* Rh at the Σ19 (116)[1-10] symmetric tilt grain boundary in bcc Mo, one solute atom per 0.61 nm²: r2SCAN (remark: not checked against measurements) free surface segregation energy E_seg (bulk Mo substitutional reference, as-cleaved solute site, exothermic negative) -1.56 eV